Formula, Symmetry, System, Method, Remark, Substitutional energy [eV]
Y4ZnSe3, Pm-3m, "Hg substituting for Zn, 1 in 4", HSE06 hybrid DFT, doubtful: it includes the strain energy of another functional's geometry, -0.39
Hf₅Ir₃, P6₃/mcm, "Sc_Hf (8-fold site), substitution level 1/20", r2SCAN meta-GGA, -, -0.11
Rh₄SiP, R3̄m, "S_P, substitution level 1/4", r2SCAN meta-GGA, doubtful, 1.24
YScInN3, Pmmn, "Sn substituting for In, 1 in 8", DFT-LDA, doubtful: it includes the strain energy of another functional's geometry, 0.87